r²SCAN with the gap of HSE06, with independent particles gives Sc<sub>2</sub>SnTe<sub>4</sub> (space group #62) a highest principal refractive index n<sub>max</sub> (λ → ∞) of 3.49 and an E<sub>0</sub> (Wemple-DiDomenico model) of 3.2 eV.
DFT-PBEsol gives the Sc<sub>6</sub>MnBi<sub>2</sub>(10-10) surface (space group #189) (no spin) a specific surface energy of 1.06 J m⁻².